DFT results

- Cu1 Sn3 Zr5 in P63/mcm, no. 193: DFT-r2SCAN (remark: metallic, and in good metals electrons carry most of the heat) K/μ 1.67, vl 5.26 km/s, transverse sound velocity 3.03 km/s, mean acoustic wave velocity 3.37 km/s, Debye characteristic temperature 363 K, minimum lattice thermal conductivity κ_min 0.82 W/mK